crystal; space group; case; method; WF [eV]
MnNi5; -; (10-10) surface slab, about 7 Å thick ({11-20} on the underlying hexagonal axes), with Co for the outermost Ni; HISS; 4.35
tetragonal Mg5PdCu4(110); P4/mmm; 4.4 Å film; DFT-PBEsol; 3.64